Computed values

zircon (ZrSiO<sub>4</sub>), Y-on-Zr substitution, charge 0, spin 1/2, about C1 symmetry, nucleus: Si with 4 O at 1.60 to 1.66 Å, 1.66 Å from the atom with the most spin by r2SCAN on HSE06 geometries (remark: the defect's images may have set the spin's place) => atomic spin population (Voronoi partitioning) -0.009 electrons
hydroxylated α-Al2O3(0001), with 15.3 bridging OH per nm², band of the O-H stretch of OH bonded to two Al (the lower in wavenumber of 2 such; one mode per cell) at the reacting site before the step O-H* + Ru(EtCp)2 → O-Ru(EtCp)* + EtCpH, 1.4 nm² cell by r2SCAN+rVV10 (remark: not checked against measurements) => out-of-plane IR intensity per cell 7.3 km/mol
bare β-Si3N4(10-10), C atom (bonded to 3 H and C) of intact adsorbed EtOH, coverage 0.76 per nm² by HSE06 ΔSCF on r2SCAN+rVV10 geometries (remark: its lab check passed, but had no case like this; a bond of the surface opens) => C 1s binding energy (referenced to the vacuum level of the adsorbate-free surface, calibrated to one measured line) 291.31 eV
the gas-phase abstraction Nb((CH3)3CN)(N(CH3)2)3 + CH3 → Nb(CH3C(CH2)(CH3)N)(N(CH3)2)3 + CH4 by transition-state theory with Eckart tunneling on r2SCAN-D4//ωB97X-D3(BJ) (remark: not checked against measurements) => log10(k<sub>∞</sub>/cm³ molecule⁻¹ s⁻¹) at 100 °C -17.5, log10(k<sub>∞</sub>/cm³ molecule⁻¹ s⁻¹) at 200 °C -16.6, log10(k<sub>∞</sub>/cm³ molecule⁻¹ s⁻¹) at 300 °C -16.0, log10(k<sub>∞</sub>/cm³ molecule⁻¹ s⁻¹) at 400 °C -15.5
one additional F atom incorporated in an amorphous Ti<sub>35</sub>Si<sub>22</sub>N<sub>43</sub> matrix, mean across supercells, quantum tunneling not included by PBEsol + harmonic transition-state theory on rescaled r2SCAN geometries and vibrations (remark: not checked against measurements; the glass itself settled at a site, which makes this unsure; a site's energy may be too low, if the glass itself settled; a most stable site has a host atom moved to another place, and a lower one may have been missed; for H in metallic glasses such barriers are mostly above the measured ones; a learned potential made the glass; may be off by several orders of magnitude) => log10 diffusivity (m²/s, 25 °C) -49.0, log10 diffusivity (m²/s, 100 °C) -40.5
amorphous indium gallium zinc oxide with an atomic ratio of In:Ga:Zn = 2:1:3, 24 In atoms, pristine, quenched model 4 by r2SCAN (remark: not checked against measurements; a learned potential made the glass) => site-averaged In 1s binding energy shift ΔE<sub>B</sub> neglecting final-state effects for the 11 atoms with a first coordination shell of 5 O, relative to the overall In average 0.18 eV, site-averaged In 1s binding energy shift ΔE<sub>B</sub> neglecting final-state effects for the 13 atoms with a first coordination shell of 6 O, relative to the overall In average -0.15 eV
AlN(10-10) fully covered with Al-NH<sub>2</sub> and N-H groups (one NH<sub>2</sub> per top Al, one H per top N), W atom (in F5W; bonded to 5 F, and to 2 N of the surface) of reacted WF6 (split into F5H2NW (with NH2 from the slab, on N) and F (on Al)), surface coverage 1.08 nm⁻² by PBEsol ΔSCF on r2SCAN+rVV10 geometries (remark: its lab check passed, but had no case like this; its calibration, in a metal, may not carry over; other products may be lower; less sure, as electrons probably drifted into a level that the hole pulls down; functionals disagree widely; less sure for a transition metal in a compound) => W 4f7/2 binding energy (referenced to the vacuum level of the adsorbate-free surface, calibrated to one measured line) 40.25 eV
CoSi<sub>2</sub>(111) (bare, Si-Co-Si termination), surface Si atom (bonded to 3 Co and 3 Si, and to I of the adsorbate; 0.1 Å below the adsorbate-free surface's top heavy atom; one of 2 alike) beside reacted SiI4 (split into I2Si (on Co and Si) and 2 × I (on Co and Si)), surface coverage 0.91 nm⁻² by r2SCAN ΔSCF on r2SCAN+rVV10 geometries (remark: its lab check passed, but had no case like this; other products may be lower) => E<sub>B</sub>(Si 2p3/2) (E<sub>F</sub> = 0, calibrated to one experimental line) 99.34 eV, ΔE<sub>B</sub>(Si 2p3/2) relative to the substrate line -0.05 eV, initial-state contribution to the Si 2p3/2 core-level shift relative to the substrate peak 0.11 eV, Si 2p3/2 XPS shift due to final-state effects, measured from the substrate's own peak -0.16 eV
(101) α-cristobalite SiO<sub>2</sub> bearing 4.9 NH<sub>2</sub> groups per nm², etch step (*O)Si(OH)3 + H2O(g) → *OH + Si(OH)4(g) (H2O breaking the last Si-O back bond; once the site has reacted with 2 H2O), 1.63 nm² surface cell by RPBE//r2SCAN+rVV10 (remark: r2SCAN+rVV10 missed its lab check on barriers; a lower path may exist; the surface is metastable, as it has a lower form) => E<sub>a</sub> (from the adsorbed state) 1.69 eV, transition-state energy relative to the separated reactants 1.51 eV, backward barrier from the surface-bound products 1.82 eV
the product complex of the gas-phase ligand exchange WH2F4 + AlH3 → WH3F3 + AlH2F, singlet by ωB97X-D3(BJ) => ΔS(298 K, 1 bar) relative to separated reactants -155.0 J/(mol K), length of the additional F-Al bond between the two reactants 1.81 Å, Mayer bond order for the additional inter-reactant F-Al bond 0.62, q<sub>Hirshfeld</sub> (first reactant fragment) -0.06 e
2H-molybdenum ditelluride [P6<sub>3</sub>/mmc, No. 194], interstitial Ag by r2SCAN+rVV10 with HSE06 band edges (remark: a lower state may be missing) => maximum stable charge state, q<sub>max</sub> 1 e, minimum stable charge q<sub>min</sub> 0.00 e
homogeneous gas reaction in which TaHI<sub>4</sub> and SiH<sub>4</sub> swap ligands to yield TaH<sub>2</sub>I<sub>3</sub> and SiH<sub>3</sub>I by ωB97X-D3(BJ) => r(Ta–I) of the reacting bond in the first reactant 2.59 Å, Mayer bond order of the reacting Ta-I bond in the first reactant 1.26, Hirshfeld charge of Ta in the first reactant 0.34 e, R_Si–H (reacting bond in reactant 2) 1.48 Å, BO_Mayer(Si–H) of the reacting bond in reactant 2 0.96, Si Hirshfeld charge (reactant 2) 0.29 e
Al(CH<sub>3</sub>)F(a) → AlF(a) + CH<sub>3</sub>(a) on the rhodium (100) surface by optB88-vdW//rev-vdW-DF2 (remark: this method puts whole depositions too far uphill) => ΔE of reaction with adsorbates at infinite separation -0.65 eV
tetragonal tantalum (Ta) [P4<sub>2</sub>/mnm, No. 136], Ir impurity by RPBE on r2SCAN geometries (remark: the same calculation in r2SCAN missed its lab check) => activation energy for interstitial diffusion at equilibrium, referenced to the most stable site 4.27 eV
surface step CH<sub>3</sub>OH* → CH<sub>3</sub>* + OH* on Ir (211) precovered by 1.6 (Cp) per nm², surface cell area 1.82 nm² by optB88-vdW//rev-vdW-DF2 (remark: the same calculation in rev-vdW-DF2 missed its lab check on clean surfaces' barriers; the clean surface's cell may differ in width) => change in apparent activation energy relative to the clean surface, both measured from the gas phase 0.16 eV
4H-SiC(0001), with one OH on each top Si atom, band of the symmetric C-H stretch of CH3 bonded to N (6 modes per cell) at the reacting site after the step O-H* + Hf(NMe2)4 → O-Hf(NMe2)3* + HNMe2, 1.0 nm² cell by rev-vdW-DF2 (remark: an idealized termination; the product may have lower forms) => mean length of the bonds involved in the stretch 1.111 Å